At the DFT (r2SCAN) level, Ti5In in Cmmm (+1.5% uniaxial strain along [010], other dimensions held) shows an average DOS within approximately ±0.2 eV of the Fermi level of 1.287 states/eV per atom.

At the optB88-vdW level, Ir5CuAl4 in P4/mmm (-1.5% biaxial strain in the (001) plane, other dimensions held) shows an average DOS within approximately ±0.2 eV of the Fermi level of 0.258 states/eV per atom.

At the DFT (PBEsol) level, PtAlIn in P4/nmm (+1.5% uniaxial strain along [100]) shows an average DOS within approximately ±0.2 eV of the Fermi level of 0.388 states/eV per atom, a strain energy per atom of 1.494 meV/atom and a σ_uniaxial (tensile > 0) of 1.556 GPa.

According to MS2, AlAuB₄ in P6/mmm, #191 (external pressure of 12 GPa) has an average DOS within approximately ±0.2 eV of the Fermi level of 0.114 states/eV per atom.

According to rSCAN, ScZr₂Au₃Al₃ in Amm2, #38 (under biaxial strain of -1% in the (001) plane) has an average DOS within approximately ±0.2 eV of the Fermi level of 0.357 states/eV per atom.

At the DFT (r2SCAN) level, Y₃Ru₂Sn in P4/mmm, #123 shows an average DOS within approximately ±0.2 eV of the Fermi level of 0.406 states/eV per atom, a G_VRH of 36.42 GPa, an isotropic Young's modulus in the Voigt–Reuss–Hill (VRH) scheme of 96.80 GPa, a C11 of 163.2 GPa, a C12 of 61.51 GPa and a C13 of 77.72 GPa.

At the DFT (PBEsol) level, NbCo₂Ir in Fm-3m, #225 shows an average DOS within approximately ±0.2 eV of the Fermi level of 1.991 states/eV per atom, a mean Fermi velocity ⟨v_F⟩ of 1.775 10⁵ m/s, a spin polarization P close to the Fermi level of -65.39 % and a largest on-site spin moment of 1.039 Bohr magnetons.

At the BEEF-vdW level, CaCoSb₂ in P4/nmm, #129 (external pressure of 6 GPa) shows an average DOS within approximately ±0.2 eV of the Fermi level of 0.535 states/eV per atom, a spin polarization P close to the Fermi level of 10.13 % and a largest on-site spin moment of 0.615 Bohr magnetons.

According to DFT (PBEsol), Eu₂BiSb₂ in Immm, #71 (+1% uniaxial strain parallel to [010]) has an average DOS within approximately ±0.2 eV of the Fermi level of 2.024 states/eV per atom, a spin polarization P close to the Fermi level of 83.62 %, a largest on-site spin moment of 6.518 Bohr magnetons, a strain energy per atom of 0.555 meV/atom and a σ_uniaxial (tensile > 0) of 0.637 GPa.

According to PBEsol+SOC, SrIr₂SiGe in I4mm, #107 has an average DOS within approximately ±0.2 eV of the Fermi level of 0.275 states/eV per atom.

According to DFT (PBEsol), NdNi₄Si in Cmmm, #65 has an average DOS within approximately ±0.2 eV of the Fermi level of 1.179 states/eV per atom, a spin polarization P close to the Fermi level of 50.98 % and a largest on-site spin moment of 2.880 Bohr magnetons.

At the LDA+SOC level, Fe2Al in P-3m1 shows an average DOS within approximately ±0.2 eV of the Fermi level of 0.670 states/eV per atom, a largest on-site spin moment of 2.065 Bohr magnetons and a highest atom-resolved orbital moment m_L in absolute value of 0.044 Bohr magnetons.

According to DFT (PBEsol), Ti₅Cu₃Co₂ in P3m1, #156 has an average DOS within approximately ±0.2 eV of the Fermi level of 1.120 states/eV per atom, a spin polarization P close to the Fermi level of -9.55 % and a largest on-site spin moment of 0.574 Bohr magnetons.

According to hybrid DFT (HSE06), Ba2Ag3Se2S2 in I4/mmm has an average DOS within approximately ±0.2 eV of the Fermi level of 0.108 states/eV per atom.

According to DFT-LDA, perovskite-type CeRh₃B (remark: doubtful: the average over energy may be far from the value at the Fermi level itself, and can even change the other way) has an average DOS within approximately ±0.2 eV of the Fermi level of 2.640 states/eV per atom.

According to DFT (r2SCAN), Zr2BAs in Cmcm has an average DOS within approximately ±0.2 eV of the Fermi level of 0.361 states/eV per atom, a G_VRH of 88.25 GPa, an isotropic Young's modulus in the Voigt–Reuss–Hill (VRH) scheme of 215.1 GPa, a Poisson's ratio ν_H in the Hill approximation of 0.218, a longitudinal wave speed c_L in a polycrystal of 6.103 km/s and a transverse sound velocity v_t of the polycrystalline aggregate of 3.663 km/s.

According to DFT (PBEsol), La₃In₄Ge₂ in C2/m, #12 (under biaxial strain of -1.5% in the (001) plane) has an average DOS within approximately ±0.2 eV of the Fermi level of 0.393 states/eV per atom, a strain energy per atom of 6.599 meV/atom and an avg. in-plane stress (+ = tension) of -2.750 GPa.

At the SCAN level, ordered Hf₀.₅Zr₀.₅NiAuAl in P3m1, #156 shows an average DOS within approximately ±0.2 eV of the Fermi level of 0.442 states/eV per atom.

At the DFT (PBEsol) level, UFe₄Si₄ in I4/m, #87 ((001) in-plane biaxial strain of +3.6%, no out-of-plane cell relaxation) (remark: not the ground state) shows an average DOS within approximately ±0.2 eV of the Fermi level of 1.287 states/eV per atom, a spin polarization P close to the Fermi level of 55.75 %, a largest on-site spin moment of 2.120 Bohr magnetons, a strain energy per atom of 33.13 meV/atom and an avg. in-plane stress (+ = tension) of 10.57 GPa.

At the DFT (PBEsol) level, SnBiSe₂ in P2₁/m, #11 shows an average DOS within approximately ±0.2 eV of the Fermi level of 0.306 states/eV per atom.

At the hybrid DFT (HSE06) level, La₂YAg in I4/mmm, #139 shows an average DOS within approximately ±0.2 eV of the Fermi level of 0.863 states/eV per atom.

According to DFT (PBEsol), MnGeTe₄ in C2/m, #12 has an average DOS within approximately ±0.2 eV of the Fermi level of 0.587 states/eV per atom, a spin polarization P close to the Fermi level of 6.84 % and a largest on-site spin moment of 3.471 Bohr magnetons.

According to hybrid DFT (HSE06), Ti4O5 in I4/m (+3% uniaxial strain along [001], other dimensions held) has an average DOS within approximately ±0.2 eV of the Fermi level of 0.249 states/eV per atom, a strain energy per atom of 12.77 meV/atom and a σ_uniaxial (tensile > 0) of 13.13 GPa.

At the DFT (r2SCAN) level, Ru₂CoNiAl₄ in P4mm, #99 shows an average DOS within approximately ±0.2 eV of the Fermi level of 0.522 states/eV per atom, a G_VRH of 117.8 GPa, an isotropic Young's modulus in the Voigt–Reuss–Hill (VRH) scheme of 295.4 GPa, a C11 of 319.8 GPa, a C12 of 139.3 GPa and a C13 of 132.4 GPa.